AlCu in P4/mmm, +2.25% equibiaxial strain in (001), other strain components zero; vdW-DF-cx (remark: doubtful); energy relative to the unstrained cell: 10.48 meV/atom
In6Se7 in P21/m, -1.6% uniaxial strain along [010]; PET-OMat-S (machine-learned potential); energy relative to the unstrained cell: 1.196 meV/atom; uniaxial stress, positive in tension: -0.891 GPa
Ge3Si3N8 in R-3m, +1.5% biaxial strain in the (0001) plane, other dimensions held; SevenNet-0 (machine-learned potential); energy relative to the unstrained cell: 9.024 meV/atom; mean in-plane stress, positive in tension: 9.936 GPa
fluorite-type cobalt disilicide, -2.25% biaxial strain parallel to (110); GFN1-xTB (tight binding); energy relative to the unstrained cell: 11.06 meV/atom; mean in-plane stress, positive in tension: -6.355 GPa